Simulation summary

HISS gives an N vacancy with added O near the Al$_2$O$_3$/GaN(0001) interface (in the GaN, 4.1 Å away from interface 1 with Al$_2$O$_3$, gallium face (0001)) (remark: one site in one model; not checked against measurements) a passivation reaction energy relative to O$_2$ molecules, with the Fermi level at GaN midgap (negative if exothermic) of -5.63 eV and a passivation reaction energy (negative if exothermic) from H2O, releasing H2 (Fermi level at mid-gap of GaN) of -2.87 eV.